compound; symmetry; case; method; remark; result
ZnTe; F-43m; antimony at the zinc position (Sb_Zn), charge state +1, free-carrier scattering neglected, defect concentration 1 × 10²⁰ cm⁻³; PBEsol (partly with r2SCAN force constants) + T-matrix and Boltzmann transport; "the same calculation in r2SCAN missed its lab check on dopants that give free carriers; the defect's scattering is probably a little low; from a small supercell, whose images affect the defect strongly"; lattice thermal conductivity κ_L at 300 K including only the force-constant perturbation of the defect 7.75 W/m-K
rock-salt MgO; -; platinum at the magnesium position (Pt_Mg), μ_tot(q = -1) = 1 μB, μ_tot(q = -2) = 0 μB; HISS; "the carrier changes its orbital on the way; one vibration describes it poorly; such barriers missed their lab check, and real ones can be far lower"; "classical activation energy for electron capture at charge -1, from the CC diagram 0.21 eV; Marcus-theory energy barrier to electron capture, initial charge -1 0.08 eV; Marcus hole-capture barrier, q = -2 1.67 eV"
W; Im-3m; randomly distributed substitutional F on W sites, 6.0 defects per 100 lattice sites, static lattice, directionally averaged; PBEsol + Kubo-Greenwood; "spin-orbit coupling, which is left out, would probably raise it; many defects may have changed form on relaxing"; "residual (zero-temperature) resistivity 69.9 uOhm cm; ρ_res/c (c = defect concentration) 12 μΩ cm per % of sites"
pristine Cu2O (111) facet; -; "Cl atom (in Cl2HSi; bonded to Si) of reacted SiHCl3 (split into Cl2HSi (on Cu and O) and Cl (on Cu)), θ = 0.81 nm⁻²"; r2SCAN ΔSCF on r2SCAN+rVV10 geometries; "its lab check passed, but had no case like this; another termination may be more stable; the surface is metastable, as it has a lower form; includes a rearrangement of the slab; other products may be lower; less sure, as electrons probably drifted into a level that the hole pulls down"; Cl 2p3/2 BE (vs. E_vac of the adsorbate-free surface, one-point calibration to experiment) 205.62 eV
perovskite BaTiO3 with 3 Ba replaced by La and 3 Ti by Al in a supercell of 8 formula units; -; one quasi-random realization, no residual stress; DFT-LDA; not checked against measurements; E − 0.625 E(perovskite BaTiO3) − 0.375 E(perovskite LaAlO3) 132.8 meV per formula unit
hydroxylated α-cristobalite SiO2(101) (single silanols, 4.9 OH/nm²); -; "band of the bend of CH bonded to two C and Hf (the highest in wavenumber of 4 such; 2 modes per cell) at the reacting site after the step O-H* + Hf(MeCp)2Me(OMe) → O-Hf(MeCp)2Me* + MeOH, slab model with a cell area of 1.6 nm²"; rev-vdW-DF2; "not checked against measurements; the product may have lower forms"; out-of-plane IR intensity per cell 3.0 km/mol
antipolar orthorhombic Pbca Hf0.5Zr0.5O2 with a magnesium cation fraction of 6.25% and a compensating oxygen-vacancy concentration of 3.12% of O sites; -; polar-phase (001) in-plane lattice, ε_∥ = 0%, this phase in its lowest-energy epitaxial orientation, single quasirandom Hf15Zr15Mg2O62 supercell; r2SCAN+rVV10; -; "V/N_cation 33.40 Å3; mean in-plane stress (tensile positive) 2.3 GPa"
CN adsorbed on Al/Co-terminated CoAl(110) precovered with 4.4 N per nm²; -; 0.91 nm² cell; rev-vdW-DF2; -; "shortest adsorbate-to-substrate C–Al bond distance 2.00 Å; shortest adsorbate-to-substrate C–Co bond distance 2.02 Å; shortest adsorbate-to-substrate N–Al bond distance 1.96 Å; shortest adsorbate-to-substrate N–Co bond distance 2.07 Å; C–N bond distance in the adsorbate 1.26 Å"
substitutional Sn on an Zn site near the amorphous Al2O3/amorphous InGaZn4O7 interface; -; interface 2, depth 2.7 Å into a-InGaZn4O7, 4 oxygen neighbors; r2SCAN meta-GGA; "one site in one model; a metastable level in HSE06; the glass itself may hold the carrier; not converged with the cell's size; the same calculation in HSE06 missed its lab check"; E_t − E_v (+1/0), a-InGaZn4O7 0.71 eV
the aqueous cleavage of the Si-O bond of Si(CH3)(OH)2-OSiH3 (a cluster model of a low-k organosilicate) by HF2⁻; -; 1 further explicit water, etchant at 1 mol/L, associative path; LC-ωPBE-D3(BJ)/SMD//B3LYP-D4; "this method missed its lab check; the change with temperature is unreliable; with so few waters the barrier may be far off"; log10 of the per-bond transition state theory rate in s⁻¹ at 80 °C in 1 M etchant 2.2
polar orthorhombic (Pca21) ZrO2 with Y on 12.5% of the cation sites and compensating vacancies on 3.12% of the O sites; -; clamped to the polar phase's (111) plane at 0% biaxial strain, in its own lowest orientation, one quasi-random Zr28Y4O62 cell; HSE06 on r2SCAN+rVV10 geometries; not checked against measurements; calculated energy band gap (counting any defect levels) 4.96 eV
CHCCHCCHO* dissociation to CHCCHCCH* + O* at the (100) surface of rhodium; -; -; RPBE//rev-vdW-DF2; not checked against measurements; ΔE_rxn (species adsorbed separately) 0.25 eV